Computed values

Zr6C5O(010) surface (space group C2/m) (d_slab = 9.9 Å) was studied in DFT (LDA), where its vacuum work function equals 3.9 eV. Hf2N(10-10) surface (space group P-3m1) (d_slab = 13.9 Å) was studied in r2SCAN+SOC, where its vacuum work function equals 3.7 eV.